Cu$_2$Ga$_2$Te$_3$S (No. 5), silicon-for-gallium substitution ($\mathrm{Si_{Ga}}$) by DD-RSH-CAM -> (+/0) thermodynamic transition level above the valence band edge 1.55 eV, (+/0) thermodynamic transition level below the conduction band edge 0.26 eV, (0/-) thermodynamic transition level above the valence band edge 1.55 eV, (0/-) thermodynamic transition level below the conduction band edge 0.26 eV
calcium metavanadate (CaV$_2$O$_6$) (No. 15), temperature: 300 K by DFT-r2SCAN -> percent 4-phonon contribution to τ⁻¹ of heat-carrying phonons 11, percentage of lattice thermal conductivity from wave-like tunnelling 13